{"compound": "HfInTe2", "space_group": "#166", "system": "on the lattice of HfInSe2", "method": "HSE", "density of states within about 0.2 eV of the Fermi energy [states/eV per atom]": 0.376, "average vF [10⁵ m/s]": 7.886}
{"compound": "Sc2TaNbO8", "space_group": "#3", "method": "r²SCAN", "softest optical mode frequency at q = 0 (negative if unstable) [cm^-1]": 128.2, "direction-averaged optical dielectric constant": 4.822, "n_avg (long-wavelength limit, mean over directions)": 2.196}
{"compound": "Ru4SnN2O", "space_group": "P-6m2", "method": "OFR2", "computed bandgap energy [eV]": 0.00}
{"compound": "La4Sc2O9", "space_group": "#8", "method": "r²SCAN", "remark": "doubtful: the cell and its end members may not have kept one structure", "E_mix (ref. Sc2O3 and La2O3, both C2/m) [meV/atom]": 66.63}
{"compound": "PbSnSSe", "space_group": "P2/m", "method": "HSE", "volume [Å3/atom]": 27.1}
{"compound": "TiCr2", "space_group": "Fd-3m", "method": "HSE", "computed bandgap energy [eV]": 0.00}
{"compound": "B3N2P", "space_group": "C222", "method": "r²SCAN", "mh* (harmonic average over directions) [m_e]": 0.383}
{"compound": "Pb3CdSnS5", "space_group": "#160", "method": "GGA-PBEsol", "Hill shear modulus [GPa]": 27.67, "isotropic Young's modulus in the Voigt–Reuss–Hill (VRH) scheme [GPa]": 72.62, "elastic stiffness c11 [GPa]": 97.00, "elastic stiffness c12 [GPa]": 46.53, "elastic stiffness c13 [GPa]": 50.28}
{"compound": "TiNbCu", "space_group": "#129", "method": "SCAN", "density of states within about 0.2 eV of the Fermi energy [states/eV per atom]": 0.874}
{"compound": "NbNi6Ge", "space_group": "#187", "method": "r²SCAN", "electron-phonon resistivity at 300 K [μΩ cm]": 19.8}
{"compound": "KNaLiP", "space_group": "#160", "method": "PET-OMat-S (machine-learned potential)", "softest optical mode frequency at q = 0 (negative if unstable) [cm^-1]": 92.02, "orientation-averaged phonon thermal conductivity at room temperature [W/m-K]": 1.173, "κL (⊥ c, 300 K) [W/m-K]": 1.417, "c-axis κ_lat at room temperature [W/m-K]": 0.685, "average lattice thermal conductivity of the isotopically pure crystal at room temperature [W/m-K]": 1.174}
{"compound": "L10 TaIr", "method": "vdW-DF3-opt2", "(ρλ)_ab [10⁻¹⁶ Ω m²]": 6.090, "ρλ figure of merit for c-axis transport [10⁻¹⁶ Ω m²]": 6.571}
{"compound": "RbAuF6", "space_group": "#166", "method": "GGA-PBEsol", "softest optical mode frequency at q = 0 (negative if unstable) [cm^-1]": -33.75, "direction-averaged optical dielectric constant": 2.399, "n_avg (long-wavelength limit, mean over directions)": 1.549, "Δn (ne − no)": 0.042}
{"compound": "HfZrPtSe6", "space_group": "#156", "system": "+1% biaxial strain in the (0001) plane, other dimensions held", "method": "r²SCAN+rVV10", "mean nearest-neighbour (NN) spacing [Å]": 2.632, "shortest Hf–neighbor distance in the first coordination shell [Å]": 2.676, "maximum first-shell bond length around hafnium [Å]": 2.677}
{"compound": "Cd2HgZnSe4", "space_group": "Cm", "system": "-0.8% biaxial strain in the (001) plane", "method": "HSE", "remark": "without LO-TO splitting", "highest optical phonon frequency at Γ [cm^-1]": 206}
{"compound": "NaBaHgSb", "space_group": "#216", "method": "PBEsol+D3", "formation energy from the elements [eV/atom]": -0.68}